First-principles data

Q: What does r2SCAN meta-GGA give for an In atom (bonded to 5 O; 3.77 Å from the defect) at an O vacancy (charge +2; the missing O was bonded to 2 In and 1 Ga; nearest metals In at 2.6 Å, In at 2.6 Å, Zn at 2.8 Å, In at 2.9 Å and Ga at 3.1 Å) in InGaZnO4 (amorphous, quench rate = 270 K/ps) (remark: such values missed their lab check, which had only other elements; a learned potential made the glass)?
A: The ¹¹⁵In NMR quadrupolar coupling parameter C_Q is 106 MHz and the quadrupolar asymmetry parameter η_Q is 0.61.